DFT results

Task: estimate the r²SCAN result for a Ga atom (bonded to 4 O; to 5 O without the defect; 3.82 Å from the defect) at interstitial H (charge -1; as H on metal; nearest metals Ga at 1.5 Å, Ga at 1.8 Å, Ga at 3.0 Å, Ga at 3.1 Å and Ga at 3.2 Å) in amorphous Ga-Zn oxide (Ga:Zn = 5:1) (remark: such values missed their lab check; a learned potential made the glass; usually not the lowest form at this charge).
Answer: ⁷¹Ga C_Q 14.8 MHz and η_Q 0.31

Task: estimate the r²SCAN result for an interstitial O2 molecule in amorphous In-Ga-Zn oxide (In:Ga:Zn = 3:1:1) (at a site beside a void where it rests at charge 0 as a triplet O2 molecule, with O bonded to no metal, and O bonded to no metal) (remark: a learned potential made the glass; not checked against measurements, and a related check on crystals missed; one site in one model; includes a lasting rearrangement of the glass; in a larger cell the conduction band may take its electrons).
Answer: effective correlation energy U_eff 0.14 eV

Q: What does r²SCAN give for Cl substituting for Si at the Σ9 (221)[1-10] symmetric tilt grain boundary in fluorite CoSi2 (2.36 solute atoms per nm²)?
A: The smallest distance between an chlorine atom and any cobalt atom is 2.21 angstrom, the smallest distance between an chlorine atom and any silicon atom is 2.28 angstrom, the net atomic charge of the Cl solute from Bader analysis is -0.69 e and the Δδ_n (normal expansion, relative to clean GB) is 0.15 angstrom.

Q: What does PBEsol ΔSCF on HSE06+D3(BJ) geometries give for an O atom (bonded to 2 Hf at 1.89 to 2.07 Å with an angle of 144°; 0.0 Å from the defect's centre; 2.0 Å into the amorphous HfO2 from the interface) at an O dangling bond (backed by one Hf) (charge -1; 2.0 Å into the amorphous HfO2 from the interface) in a stack of amorphous HfO2 on monolayer MoS2 (remark: atoms' shifts narrowly missed their lab check; one small model of the interface)?
A: The core-level shift (CLS) of O 1s from its mean binding energy inside the pristine (defect-free) amorphous HfO2 is -1.34 eV, the initial-state O 1s CLS vs. the mean line of the defect-free a-HfO2 interior is -1.24 eV and the O 1s final-state shift, referenced to the mean peak position in the interior of the pristine amorphous HfO2 is -0.10 eV.